Computed values

- bare Ru(0001) surface, reaction Ru(chd)(CO)3 → C9H7O3Ru* + H* (by C-H scission; Ru(chd)(CO)3 = tricarbonyl(1,3-cyclohexadiene)ruthenium) at a full inhibitor layer of butanal (bound by butanal → C4H7O* + ½ H2; 3.8 per nm²), less one molecule per cell,, in-plane cell area 1.57 nm²: r2SCAN+rVV10 (remark: an unconfirmed saddle; the inhibitors move aside, over an unknown barrier) net Bader charge of the reacting Ru atom at the TS 0.12 e, net Bader charge of the reacting C atom at the TS -0.23 e, net Bader charge of the reacting H atom at the TS -0.02 e